Calculated properties

Sb-substituted Si₃Ge (P-4m2, 6.25% of Ge atoms replaced, dopant density 7.5×10²⁰ cm⁻³), chemically ordered alloy, periodic neutral impurities, r2SCAN lattice of the undoped host, spin-orbit coupling neglected | HSE06 on r2SCAN geometries (remark: not checked against measurements; the sampled k-points may miss some valleys) | E_F − E_C 0.471 eV